DFT results

Crystal	Case	Method	Remark	Isotropic ¹¹⁵In hyperfine coupling a [MHz]	Axial ¹¹⁵In hyperfine coupling b (A∥ = a + 2b) [MHz]
cubic In2O3	Ga_In defect, charge +1, spin 1/2, on the In site with 6 O at a mean 2.18 Å, about C1 symmetry, nucleus: In with 6 O at 2.11 to 2.34 Å, 2.34 Å from the atom with the most spin	r²SCAN on HSE06 geometries	the isotropic part lacks core polarization	-38.8	-1.98